Simulation summary

1. Sn-N bond breaking by aqueous HF etchant on surface-oxidized Sn nitride (surface cluster model Sn(OH)3-NHSn(OH)3), explicit solvation by 3 further H2O, 1 mol dm⁻³ etchant, mechanism in which the metal first coordinates the new ligand: r2SCAN-D4/SMD//B3LYP-D4 (remark: this method missed its lab check; the change with temperature is unreliable; the metal has fewer neighbors than in many solids, so may react far more easily than its film; the metal may hold too few waters; ωB97M-V's barriers on metals are below measured ones; forms with a further bridge, which can be much lower, were left out) log10 of the per-bond transition state theory rate in s⁻¹ at 80 °C in 1 M etchant 2.2
2. amorphous InGaZnO_x (In/Ga/Zn molar ratio 10/1/1), O atom (neighbours Ga at 1.81 Å (which has 4 O), Zn at 1.88 Å (4 O), In at 2.15 Å (5 O); 3.6 Å from the defect) at an O vacancy (charge 0; the missing O was bonded to 2 In and 1 Ga; nearest metals In at 1.7 Å, Ga at 1.8 Å, In at 2.6 Å, Zn at 3.7 Å and Ga at 3.8 Å), convolved with a 1 eV broadening function, energies calibrated on the observed peak of ZnO: LAK with a full core hole on r2SCAN geometries (remark: such values missed their lab check; a learned potential made the glass) O K-edge onset energy (σ = 0.25 Mb) 532.00 eV, centre of gravity of the oxygen K-edge X-ray absorption spectrum over 528–548 eV 538.64 eV, energy of the 1st of 2 peaks in the oxygen K-edge X-ray absorption spectrum 533.8 eV, O K-edge absorption peak energy (2nd of 2 peaks) 538.7 eV
3. R3m InGaZnO4 with 11.1% of the Zn atoms replaced by Ce (1.4×10²¹ cm⁻³), non-SOC calculation, crystal with distinct Ga and Zn layers, ordered array of charge-neutral dopants, undoped lattice constants from r2SCAN: LAK on r2SCAN geometries (remark: the same calculation in HSE06 missed its lab check) Burstein–Moss shift of the undoped host at the same electron concentration in the rigid-band approximation 1.323 eV, optical mass m_opt of the unperturbed host bands filled to the same electron concentration 0.466 m0, unscreened plasmon energy of the undoped host at matched electron density in the rigid-band approximation (RBA) 2.01 eV
4. amorphous oxide of Ga and Zn in the atomic ratio 5:1, O atom (bonded to 2 Ga and 1 Zn; to 3 Ga and 1 Zn without the defect; 2.33 Å from the defect) at an O vacancy with one H 3.9 Å away (charge -1; as H on metal; the missing O was bonded to 2 Ga and 2 Zn; the metals nearest to the vacant site are Ga at 1.4 Å, Ga at 1.7 Å, Ga at 2.1 Å, Ga at 3.0 Å and Ga at 3.6 Å): r²SCAN (remark: not checked against measurements; a learned potential made the glass; metals trap two of the electrons; without the cell's charged background, about 0.2 eV higher per unit of positive charge; with the core hole its sign may differ) O 1s XPS binding energy shift (initial-state approximation) referenced to the mean of all O sites in the defect-free film -0.38 eV, defect-induced initial-state shift in the O 1s binding energy of the same atom -0.47 eV
5. decomposition of adsorbed Co(CH2CCH2)(CO)2 to adsorbed Co(CH2CCH2)(CO) and adsorbed CO on the Co(0001) surface: rev-vdW-DF2 (remark: this method puts whole depositions too far uphill) ΔEr (each adsorbed species calculated separately) -0.26 eV
6. clean monoclinic ZrO2(-111) surface, surface O atom (bonded to 2 Zr, and to S of the adsorbate; 0.2 Å above the adsorbate-free surface's top heavy atom) beside reacted SOCl2 (split into ClOS (on O and Zr) and Cl (on Zr)), surface coverage 0.75 nm⁻²: PBEsol ΔSCF on r2SCAN+rVV10 geometries (remark: its lab check passed, but had no case like this; other products may be lower) O 1s binding energy (referenced to the vacuum level of the adsorbate-free surface, calibrated to one measured line) 537.75 eV, ΔBE(O 1s) vs. the substrate peak 2.41 eV
7. GaAlAs2 (P-4m2) with S on 6.25% of the As sites (1.4×10²¹ cm⁻³), ordered alloy, periodic array of neutral dopants, at the undoped r2SCAN lattice, no spin-orbit coupling: r²SCAN (remark: the same calculation in HSE06 missed its lab check) Burstein–Moss shift of the undoped host at the same electron concentration in the rigid-band approximation 0.504 eV, optical mass m_opt of the unperturbed host bands filled to the same electron concentration 0.366 m0, unscreened plasmon energy of the undoped host at matched electron density in the rigid-band approximation (RBA) 2.27 eV
8. Zn_Al defect near the interface between amorphous Al2O3 and the amorphous In3GaZn2O8 beneath it, 2.3 Å from interface 2 in a-Al2O3, coordinated by 4 O: HSE (remark: one site in one model; this method missed its lab check) Fermi contact coupling of 17O at the atom carrying the most spin, charge state 0 -52.2 MHz
9. ordered In0.25Al0.75P (#215), Sb_In center, ordered alloy, elemental reference states for all atomic chemical potentials: r2SCAN with HSE06 band edges (remark: not checked against measurements) midgap formation energy 2.26 eV, ground-state defect charge for EF − EV = Eg/2 1 e
10. bare W(110) surface, band of the C-C stretch of CH bonded to two C and Ru (mixed with the bend of CH bonded to two C and Ru; the higher in wavenumber of 2 such; 2 modes per cell) at the reacting site after the step RuCp2 → Ru(C5H5)* + C5H5*, 1.1 nm² surface cell: GGA-PBEsol (remark: not checked against measurements; the product may have lower forms) absolute IR intensity A per cell (E-field perpendicular to the surface) 0.3 km/mol
11. reaction NH* + O* → OH* + N* on Si-terminated CoSi2(111) precovered with 9.9 N per nm², supercell area of 1.12 nm²: harmonic transition-state theory on r2SCAN+rVV10//rev-vdW-DF2 (remark: the same calculation in rev-vdW-DF2 missed its lab check on clean surfaces' barriers; the surface itself rearranges; the layer rearranges into a higher form than its reference, and a lower one may exist; the program warned about an electronic state; may include a further rebuilding of the surface) log10 of the reverse rate coefficient in s⁻¹ per surface site at 300 °C, for unit coverages of the reacting species 11.0
12. amorphous InGaZnO_x (In/Ga/Zn molar ratio 3/1/1), O atom (bonded to 3 In and 1 Ga at 1.95 to 2.24 Å), quenched structure 6, no defects: LAK on r2SCAN geometries (remark: such values missed their lab check; a learned potential made the glass) ¹⁷O C_Q -1.70 MHz
13. alpha-cristobalite SiO2 (101) surface carrying 4.9 × 10¹⁴ single silanols/cm², band of the O-H stretch of hydrogen-bonded OH bonded to Si (the lower in wavenumber of 2 such; one mode per cell) at the reacting site after the step O-H* + SiMe3(NEt2) → O-SiMe2(NEt2)* + CH4, 1.6 nm² surface cell: GGA-PBEsol (remark: not checked against measurements; the product may have lower forms; rough, from few k-points) infrared intensity per cell, sum of the two in-plane polarizations 1300 km/mol
14. the reaction Al(CH3CH(CH2)CH3)3* + Ni(tmeda)Cl2* → Al(CH3CH(CH2)CH3)3Cl* + Ni(tmeda)Cl* on Al-terminated Ni2Al3(10-11), tmeda: tetramethylethylenediamine: harmonic transition-state theory on r2SCAN+rVV10//rev-vdW-DF2 (remark: the same calculation in rev-vdW-DF2 missed its lab check on barriers; the barrier may be far too high, as the path may not begin at the reactant's lowest pose; only an estimate, as no saddle converged) log10 of the forward rate constant in s⁻¹ at 200 °C, per site at unit coverages 8.1, log10 of the forward rate constant in s⁻¹ at 300 °C, per site at unit coverages 9.1, log10 of the forward rate constant in s⁻¹ at 400 °C, per site at unit coverages 9.7, log10 of the reverse rate coefficient in s⁻¹ per surface site at 300 °C, for unit coverages of the reacting species 5.7
15. cubic Y2O3, Ca_Y center, Wyckoff 8a site with 6 O neighbours, mean distance 2.28 Å, under the most favourable growth conditions, Δμ_Ca = -5.31 eV and Δμ_Y = -8.04 eV relative to the elemental phases: r2SCAN with HSE06 band edges (remark: not checked against measurements) formation energy at the VBM for charge state +1 1.21 eV
16. a P vacancy near the interface of HfO2 on In-terminated InP(001), 4.9 Å into the InP from interface 2, the lower cation-terminated (001) face of InP against HfO2, at a site bonded to 4 In: TASK (remark: one site in one model; the same calculation in HSE06 missed its lab check) trap energy ET − EV for the +1/-1 transition, with respect to the InP valence band 0.68 eV, trap energy ET − EV for the -1/-2 transition, with respect to the InP valence band 1.70 eV
17. SF6 on fluorinated cubic bixbyite In2O3(111) with F_br at 3.4 nm⁻², molecular adsorption, coverage 0.56 nm⁻²: r2SCAN+rVV10 Bader charge on the adsorbate (net, positive for electron loss) -0.03 e, adsorbate-induced shift of the vacuum level -0.28 eV
18. O-site-doped In2O3 (Ia-3) with [Se]/([Se] + [O]) = 1.04% (4.8×10²⁰ cm⁻³), periodic dopants in the neutral charge state, lattice vectors of the r2SCAN-relaxed undoped host, spin-orbit effects omitted: r²SCAN (remark: not checked against measurements) dopant-induced VB edge shift (host-core reference) -0.010 eV, spectral weight PKm(k) of the valence band edge state 94 %, proportion of the VBM wavefunction residing on Se 0.3 %, conduction-band shift ΔEc relative to the undoped crystal, aligned at the host cores 0.043 eV, conduction-band-edge spectral weight after doping 98 %, atom-projected weight of Se at the conduction band edge EC 0.7 %
19. amorphous In-Ga-Zn oxide (In:Ga:Zn = 1:3:2), O atom (bonded to 1 In, 1 Ga and 2 Zn; 3.02 Å from the defect) at interstitial H (charge -1; as a hydroxyl; nearest metals Ga at 2.4 Å, Ga at 2.7 Å, Ga at 2.7 Å, In at 2.7 Å and In at 2.8 Å): HSE06 on r2SCAN geometries (remark: such values missed their lab check; a learned potential made the glass; metals trap two of the electrons, and in HSE06 such forms are almost never as stable as charge +1) ¹⁷O C_Q 3.21 MHz
20. MoBr4 adsorbed on Si-terminated tetragonal MoSi2(112) precovered with 6.5 CH3 per nm², 1.24 nm² cell: rev-vdW-DF2 (remark: the layer has a lower arrangement that the search missed; may include a further rebuilding of the surface; a rough estimate, and no saddle; the path's top lies elsewhere) energy required to push the molecule through the adsorbed layer, relative to the gas 0.45 eV
21. decomposition of WCl5* to WCl4* + Cl* over silicon-terminated tetragonal WSi2(112) with preadsorbed hydrogen (7.2 atoms/nm²), supercell area of 1.24 nm²: optB88-vdW//rev-vdW-DF2 (remark: the same calculation in rev-vdW-DF2 missed its lab check on clean surfaces' barriers; the layer rearranges into a higher form than its reference, and a lower one may exist; the surface itself rearranges) reaction barrier measured from the adsorbed reactant 0.44 eV
22. anatase TiO2 (I41/amd), Y on Ti's site, charge 0, spin 1/2, about C2v symmetry, nucleus: Ti with 6 O at 1.82 to 2.14 Å, 2.14 Å from the atom with the most spin, mean of 2 alike: DD-PBE0 on HSE06 geometries (remark: a lower, rearranged state exists) isotropic hyperfine parameter a for ⁴⁷Ti 2.55 MHz, dipolar hyperfine constant T for ⁴⁷Ti (A∥ = a_iso + 2T) -0.13 MHz, ⁴⁷Ti quadrupolar coupling constant 29.9 MHz, local spin population from Voronoi analysis -0.019 electrons
23. pristine (10-10) face of AlN, ordered monolayer of the alcohol C12H26O (R-OH → RO* + H*, R = dodecyl, H* on a surface anion): r2SCAN+rVV10 on rev-vdW-DF2 geometries (remark: not checked against measurements; a small difference, which magnifies errors) energy change per molecule added on taking the packing density from 2.59 to 3.24 per nm² (negative if energy is released) -4.2 eV, energy change per molecule added on taking the packing density from 3.24 to 4.32 per nm² (negative if energy is released) -4.3 eV
24. elementary step AlCl3* → AlCl2* + Cl* at the Al/Ru-terminated (110) surface of RuAl: rev-vdW-DF2 (remark: this method puts whole depositions too far uphill) ΔEr (each adsorbed species calculated separately) 0.00 eV